We ran r2SCAN on UVSe3 [Pnma] (at 300 K) and found that its median mean free path of heat-carrying phonons is 22 nm, its median group velocity vg of the heat carriers is 1.7 km/s and its median heat-carrier lifetime is 12 ps.

We ran r2SCAN on Ba2CdB2O6 [C2/m] (calculated at 600 K) and found that its median mean free path of heat-carrying phonons is 8.4 nm, its median group velocity vg of the heat carriers is 2.3 km/s and its median heat-carrier lifetime is 2.7 ps.

When TaCrCa2O6 [P21/c] (calculated at 300 K) is calculated with r2SCAN+U, the median mean free path of heat-carrying phonons is 51 nm, the median group velocity vg of the heat carriers is 3.6 km/s and the median heat-carrier lifetime is 11 ps.

When SnMgTeO6 [P-31c] (calculated at 300 K) is calculated with r2SCAN, the median mean free path of heat-carrying phonons is 39 nm, the median group velocity vg of the heat carriers is 3.3 km/s and the median heat-carrier lifetime is 11 ps.

When chernovite (YAsO4) (calculated at 300 K) is calculated with r2SCAN, the median mean free path of heat-carrying phonons is 37 nm, the median group velocity vg of the heat carriers is 3.5 km/s and the median heat-carrier lifetime is 9.8 ps.

We ran r2SCAN on InTaO4 [C2/m] (at 600 K) and found that its median mean free path of heat-carrying phonons is 16 nm, its median group velocity vg of the heat carriers is 2.6 km/s and its median heat-carrier lifetime is 4.9 ps.

We ran r2SCAN on NiLaSb [F-43m] (calculated at 300 K) and found that its median mean free path of heat-carrying phonons is 3.9 nm, its median group velocity vg of the heat carriers is 2.0 km/s and its median heat-carrier lifetime is 1.8 ps.

We ran r2SCAN on SrSbF7 [P-1] (calculated at 300 K) and found that its median mean free path of heat-carrying phonons is 7.1 nm, its median group velocity vg of the heat carriers is 2.0 km/s and its median heat-carrier lifetime is 3.4 ps.

When Bi4Au3Gd3 [I-43d] (calculated at 600 K) is calculated with r2SCAN+rVV10, the median mean free path of heat-carrying phonons is 23 nm, the median group velocity vg of the heat carriers is 1.6 km/s and the median heat-carrier lifetime is 15 ps.

When Nd4Si2O7Se3 [I41/amd] (calculated at 300 K) is calculated with r2SCAN, the median mean free path of heat-carrying phonons is 16 nm, the median group velocity vg of the heat carriers is 2.5 km/s and the median heat-carrier lifetime is 5.9 ps.

When UPd2K2Se4 [C2/m] (calculated at 300 K) is calculated with r2SCAN+rVV10, the median mean free path of heat-carrying phonons is 24 nm, the median group velocity vg of the heat carriers is 1.7 km/s and the median heat-carrier lifetime is 13 ps.

We ran r2SCAN on CaTiTeO6 [P312] (at 300 K) and found that its median mean free path of heat-carrying phonons is 30 nm, its median group velocity vg of the heat carriers is 3.1 km/s and its median heat-carrier lifetime is 8.8 ps.